Computed values

Formula & Space group & System & Theory & Remark & Result \\
\hline
TaNbO3 & Cm & - & GGA-PBE & - & density of states within about 0.4 eV of the Fermi level 0.229 states/eV per atom \\
Ti4BNS2 & P-3m1, no. 164 & neutral titanium vacancy (6-fold site), cell size N_atoms = 32 & GGA-PBE & - & density of states within about 0.4 eV of the Fermi level 0.421 states/eV per atom \\
Ti$_2$AgLi & No. 99 & Hf$_\text{Ti}$ (next to 4 Li and 8 Ti), Hf doping level: 12.5% & GGA-PBE & - & density of states within about 0.4 eV of the Fermi level 0.624 states/eV per atom \\
AuCr$_2$GaO$_4$ & No. 12 & at a (001) biaxial strain of -1%, indices referred to the ordered structure's axes & optB88-vdW & not the ground state & density of states within about 0.4 eV of the Fermi level 0.227 states/eV per atom; spin polarisation near the Fermi level 21.54 %; largest spin moment on one atom 2.643 μB \\
Lu2Pd2Pb & P4/mbm & - & r²SCAN & - & density of states within about 0.4 eV of the Fermi level 0.471 states/eV per atom \\
tetragonal WSi$_2$ & - & Vac$_\text{Si}^{×}$, -0.5% biaxial strain in the (001) plane, 27-atom supercell & LDA & - & density of states within about 0.4 eV of the Fermi level 0.329 states/eV per atom \\
NaAlSi & Cmme & neutral Na vacancy, under -1% of biaxial strain in the (110) plane, 24-atom cell & revTPSS & - & density of states within about 0.4 eV of the Fermi level 0.183 states/eV per atom \\
CsOs2O6 & I41/amd & - & PBE+rVV10L & - & density of states within about 0.4 eV of the Fermi level 0.606 states/eV per atom \\
TaWSe$_4$ & - & Sb$_\text{Ta}$ in a sheet, sublattice concentration 1/6 & GGA-PBE & - & density of states within about 0.4 eV of the Fermi level 0.343 states/eV per atom \\
MgAg & No. 123 & Pt$_\text{Ag}$, 1-in-16 doping, with +1.5% equibiaxial strain parallel to (001) & GGA-PBE & - & density of states within about 0.4 eV of the Fermi level 0.320 states/eV per atom \\
FePd & No. 166 & Co$_\text{Fe}$, sublattice concentration 1/16 & GGA-PBEsol & - & density of states within about 0.4 eV of the Fermi level 0.936 states/eV per atom; spin polarisation near the Fermi level -61.14 %; net spin moment of the cell 49.23 μB; largest spin moment on one atom 2.863 μB \\
PdCo$_2$IrSi$_8$ & No. 10 & - & r²SCAN+rVV10 & - & density of states within about 0.4 eV of the Fermi level 0.247 states/eV per atom \\
InCu$_3$O$_2$ & No. 166 & N$_\text{O}$, sublattice concentration 1/8 & GGA-PBE & doubtful & density of states within about 0.4 eV of the Fermi level 0.160 states/eV per atom \\
HfMoN$_2$ & No. 187 & O$_\text{i}^{×}$, 36-site supercell & GGA-PBEsol & - & density of states within about 0.4 eV of the Fermi level 0.452 states/eV per atom \\
fluorite-type PtIn$_2$ & - & - & WC & - & density of states within about 0.4 eV of the Fermi level 0.415 states/eV per atom \\
GeSi$_2$C$_2$ & No. 160 & - & GFN1-xTB (tight binding) & - & density of states within about 0.4 eV of the Fermi level 0.093 states/eV per atom \\
L21 ScCu$_2$In & - & Al$_\text{In}$, sublattice concentration 1/8 & GGA-PBE & - & density of states within about 0.4 eV of the Fermi level 0.372 states/eV per atom \\
WTaO4 & P-421m & - & GGA-PBE & - & density of states within about 0.4 eV of the Fermi level 0.383 states/eV per atom \\
Ge$_5$C$_3$ & No. 8 & - & GGA-PBE & - & density of states within about 0.4 eV of the Fermi level 0.136 states/eV per atom \\
Pd & No. 225 & Pt$_\text{Pd}$, sublattice concentration 1/27 & optB88-vdW & doubtful & density of states within about 0.4 eV of the Fermi level 1.558 states/eV per atom \\
RuNi$_7$Si$_4$ & No. 12 & - & GGA-PBEsol & - & density of states within about 0.4 eV of the Fermi level 0.456 states/eV per atom \\
TaNbSeSTe$_2$ & No. 156 & - & r²SCAN+rVV10 & - & density of states within about 0.4 eV of the Fermi level 0.699 states/eV per atom \\
TiNbRu$_4$Al$_2$ & No. 166 & Vac$_\text{Al}^{×}$, 32-site supercell & GGA-PBE & doubtful & density of states within about 0.4 eV of the Fermi level 0.660 states/eV per atom \\
C49 TiSi2 & Cmcm & W substituting for Ti, 10% W & GGA-PBEsol & - & density of states within about 0.4 eV of the Fermi level 0.333 states/eV per atom \\
Ta$_3$Si$_3$C$_5$ & No. 8 & - & RPBE & - & density of states within about 0.4 eV of the Fermi level 0.196 states/eV per atom \\
WMo2 & I4/mmm & Nb substituting for W, 1 in 9 & GGA-PBEsol & - & density of states within about 0.4 eV of the Fermi level 0.577 states/eV per atom \\
Th$_2$Ni$_{17}$ & No. 194 & Vac$_\text{Th}^{×}$ (18-fold site), 38-site supercell & r²SCAN & - & density of states within about 0.4 eV of the Fermi level 1.100 states/eV per atom; spin polarisation near the Fermi level -66.87 %; net spin moment of the cell 17.83 μB; largest spin moment on one atom 0.734 μB \\
SnGe$_7$ & No. 38 & Tl$_\text{Sn}$, sublattice concentration 1/4 & GGA-PBE & - & density of states within about 0.4 eV of the Fermi level 0.138 states/eV per atom \\
Laves phase CsBi$_2$ & No. 227 & Vac$_\text{Cs}^{×}$, 24-site supercell & WC & doubtful & density of states within about 0.4 eV of the Fermi level 0.385 states/eV per atom \\
gamma-Nb4N3 & I4/mmm & - & GGA-PBE & - & density of states within about 0.4 eV of the Fermi level 0.392 states/eV per atom \\
ZrTiC2 & R-3m & - & GGA-PBEsol & - & density of states within about 0.4 eV of the Fermi level 0.170 states/eV per atom \\
Ti$_3$B$_2$Si & No. 194 & N$_\text{B}$, N doping level: 8.33% & GGA-PBE & - & density of states within about 0.4 eV of the Fermi level 0.537 states/eV per atom \\